With DFT (r2SCAN), we obtain for Sc2IrO5 in Cmcm a volume of 12.9 Å^3/atom. With DFT (r2SCAN), we obtain for Ce4Os3 in C2/m a ΔHf of -0.23 eV atom⁻¹. Calculations on the (10-11) surface of Sc2Co3Si in P63/mmc (non-spin-polarized) with DFT-PBEsol yield a vacuum work function of 3.37 eV. Calculations on Sr3La2As4 in P21 with DFT (r2SCAN) yield a magnetization M of 0.00 μB per atom. With r2SCAN+rVV10, we obtain for FeCuAsI in P4/nmm a ΔHf of -0.01 eV atom⁻¹. With DFT (r2SCAN), we obtain for BeGa2SiN4 in I-4 a mass density of 4.96 g/cm3, a formation energy with respect to competing phases of 28 meV atom⁻¹ and a cohesive energy Ec of 5.16 eV atom⁻¹. With DFT (r2SCAN), we obtain for ScFeGe in P-62m a magnetization M of 0.00 μB per atom. With DFT (r2SCAN), we obtain for SrV2O4Se2 in P21 (remark: the magnetic order is undecided) a largest atom-resolved magnetic moment of 1.05 μB, a magnetisation μ0M of 0.15 T, a magnitude of the spin polarization at the Fermi level of 99 % and an energetic preference for ferromagnetism over the lowest-lying alternative ordering of 0.0 meV per magnetic atom. Calculations on ScFe4Ga8 in I4/mmm with DFT (r2SCAN) yield a mass density of 7.32 g/cm3, a formation energy with respect to competing phases of 38 meV atom⁻¹, a cohesive energy Ec of 3.71 eV atom⁻¹ and a N(EF) of 0.46 per eV per atom. Calculations on Cs4(CN)I3 in R3m with DFT (r2SCAN) yield a magnetization M of 0.00 μB per atom. Calculations on MnTiO3 in R3c with r2SCAN+U yield a shear elastic modulus of 76 GPa and a Young modulus of 198 GPa. Calculations on Mn3MoO6 in R3 with DFT (r2SCAN) yield a volume of 11.1 Å^3/atom. With r2SCAN+U+rVV10, we obtain for V2WO7 in P21/c a volume of 10.5 Å^3/atom. Calculations on MgVCoPd5 in P4/mmm (double counting: fixed, bands: r2scan, kelvin: 600) with r2SCAN+DMFT at 600 K with a fixed double counting, paramagnetic yield a DMFT spectral gap in the paramagnetic state of 0.0 eV and a max. long-lived local moment mz (DMFT, PM phase) of 0.72 μB. Calculations on TaRh3Si in Pnma with DFT (r2SCAN) yield a volume of 14.0 Å^3/atom. Calculations on Ta3Cr in Pm-3n with DFT (r2SCAN) yield a bulk modulus K of 190 GPa. Calculations on Sr8Ni4O15 in C2/m with DFT (r2SCAN) yield a mass density of 5.51 g/cm3, a formation energy with respect to competing phases of 24 meV atom⁻¹, a cohesive energy Ec of 5.06 eV atom⁻¹ and a N(EF) of 0.17 per eV per atom. With r2SCAN+rVV10, we obtain for the (0001) surface of SrCdInSb2 in R-3m a surface energy γ of 0.54 J m⁻². With DFT (r2SCAN), we obtain for Cu2CdO4 in Fd-3m a largest atom-resolved magnetic moment of 1.01 μB, a magnetisation μ0M of 0.59 T and an energetic preference for ferromagnetism over the lowest-lying alternative ordering of 7 meV per magnetic atom. Calculations on Sr4ScHO5 in R-3m with DFT (r2SCAN) yield a ΔHf of -2.80 eV atom⁻¹. With r2SCAN+U, we obtain for CrTiMoO6 in P-421m a magnetization M of 0.00 μB per atom. Calculations on Cu2CoSbO5 in Cm with r2SCAN+U+rVV10 yield a ΔHf of -1.11 eV atom⁻¹. Calculations on BeGa2GeN4 in P3m1 with DFT (r2SCAN) yield a volume of 10.6 Å^3/atom. With DFT (r2SCAN), we obtain for Cu2TaAl in Fm-3m a magnetization M of 0.00 μB per atom.